DFT results

Calculations on TiO<sub>2</sub> (titanium dioxide) [P3<sub>1</sub>21] (+1% [0001] uniaxial strain, lateral dimensions fixed) with LDA (remark: doubtful) yield a hole mass (harmonic mean over directions) of 1.612 m_e. Experiment gives unstrained TiO2 (anatase, I41/amd) a hole mass of 0.8 m_e (298 K).

With PBEsol, we obtain for HfGeO<sub>4</sub> (hafnium germanate) [P-42<sub>1</sub>m] a hole mass (harmonic mean over directions) of 1.927 m_e.